Calculated properties

According to DD-r²SCAN, the vacancy-Si pair (VO–SiHf) in monoclinic HfO₂ [P2₁/c] (on the O site with 3 Hf neighbours at a mean 2.08 Å, net spin 0 μB at charge 0 and 1 μB at charge -1) (remark: one vibration describes it poorly; the carrier changes its orbital on the way; such barriers missed their lab check, and real ones can be far lower) has a Marcus activation energy for electron capture by the defect in charge state 0 of 0.01 eV.
At the transition-state theory on r²SCAN+rVV10 level, the etch step (*O)2SiF2 + HF(g) + NH3(g) → (*O)SiF3 + *OH + NH3(g) (HF breaking the Si-O back bond, with NH3 as the proton's relay; once the site has reacted with 1 HF) on α-quartz SiO₂(101̄0) with 7.6 vicinal silanols per nm² (1.31 nm² cell) (remark: this method missed its lab check on barriers; a lower path may exist; a proton is already shared or passed in the adsorbed state; the products lie above the transition state) shows a log10 of the rate constant in s⁻¹ for reaction from the adsorbed state at 25 °C of -3.1, a log10 of the rate constant in s⁻¹ for reaction from the adsorbed state at 250 °C of 3.9 and a log10 of the rate constant in s⁻¹ for reaction from the adsorbed state at 600 °C of 7.6.